DFT results

Within PET-OMAD-S (machine-learned potential), Zn4SeTe3 (space group P-4m2) (remark: without LO-TO splitting) is found to have a top zone-centre optical mode of 208 cm-1.
NaCl-type ZrP was studied in DFT-PBEsol (remark: without LO-TO splitting), where its top zone-centre optical mode equals 332 cm-1.